DFT results

Ti3Pt2Zn (Pmma), Hf substituting for Ti (next to 4 Pt, 4 Ti and 4 Zn), 1 in 12
functional: HSE06 hybrid DFT
remark: doubtful
substitutional energy: 0.21 eV

O$_{5}$SnW (#5), In incorporated on the Sn sublattice, 1 out of 4
functional: HSE06 hybrid DFT
remark: doubtful: it includes the strain energy of another functional's geometry
substitutional energy: 1.91 eV

Cd$_{6}$SSe$_{2}$Te$_{3}$ (#25), Sb incorporated on the Se sublattice, 1 out of 4
functional: PET-OMat-S (machine-learned potential)
substitutional energy: 1.80 eV

CoMo$_{2}$NiSi$_{2}$ (#160), Zn incorporated on the Si sublattice (4-fold site), 1 out of 8
functional: vdW-DF2
remark: doubtful: it includes the strain energy of another functional's geometry
substitutional energy: 0.13 eV